When tetragonal Cu2ZnSnS4 [P-42c, No. 112] is calculated with HSE06 with spin–orbit coupling, the intrinsic carrier conc. (T = 600 K) is 1.2e+14 cm^-3. We ran r2SCAN with spin–orbit coupling on monoclinic MnIrPt6 [C2/m, No. 12] and found that its orbital moment per Mn atom for M ∥ [1 0 −0.37] is 0.049 μB, its orbital moment per Ir atom for M ∥ [1 0 −0.37] is 0.051 μB, its Mn orbital moment for magnetization along the b axis is 0.044 μB and its Ir orbital moment for magnetization along the b axis is 0.011 μB.